{"formula": "Mg4NiS5", "sg": "P-3m1, No. 164", "case": "anion: S", "xc": "r²SCAN", "reaction energy for hydrolysis to H2S [eV per H₂O]": -0.65}
{"formula": "Ag2In2GeS6", "sg": "Cc, No. 9", "case": "anion: S", "xc": "r2SCAN+rVV10", "reaction energy for hydrolysis to H2S [eV per H₂O]": 0.05}
{"formula": "Ba2AgFeS4", "sg": "P21/m", "case": "anion: S", "xc": "r2SCAN+rVV10", "reaction energy for hydrolysis to H2S [eV per H₂O]": -0.03}
{"formula": "Cs3Co2S5", "sg": "C2/m, No. 12", "case": "anion: S", "xc": "r²SCAN", "reaction energy for hydrolysis to H2S [eV per H₂O]": -0.52}